a-SiO2 with a surface OH coverage of 4.1 per nm², reaction O-H* + MoO2Br2 → O-MoO2Br* + HBr, in-plane cell area 1.45 nm², pressure of the gas 10 Pa | transition-state theory on ωB97M-V//r2SCAN+rVV10 (remark: not checked against measurements; one patch of a glass that a learned potential made; the slab has a lower form) | Arrhenius activation energy of desorption of the gaseous product (250 °C) 0.25 eV | log10 of the rate constant of desorption of the gaseous product in s⁻¹ (250 °C) 12.6